r²SCAN on r²SCAN+rVV10 geometries gives a Cl atom (bonded to B; one of 2 alike) of intact adsorbed BCl3 on F-terminated monoclinic HfO2(001) (7.6 bridging F/nm²) (coverage 0.95 per nm²) (remark: one of several forms of this termination; the surface is metastable, as it has a lower form; partly dissociated, with a bond stretched by over 18%) a ground-state partial charge on Cl from Bader analysis of -0.70 e, a Bader charge of Cl with the core hole (hole charge included) of 0.05 e and a core-hole-induced increase in the adsorbate's Bader electron count (overestimates CT) of 0.13.